[r2SCAN+rVV10] H-passivated Si(100)-2×1 surface made up of H–Si–Si–H dimers, band of the bend of SiH bonded to three Si (2 modes per cell) at the reacting site before the step Si-H* + HfCl4 → Si-Cl* + HfHCl3, supercell cross-section 1.2 nm²: harmonic vibrational frequency of the band's lowest mode = 613 cm^-1, harmonic wavenumber of the highest mode in the band = 621 cm^-1